Computed values

tetragonal Ge2SSe in P4/mmm, tetragonal was studied in DFT-LDA (remark: without LO-TO splitting), where its highest zone-center phonon equals 134 cm-1.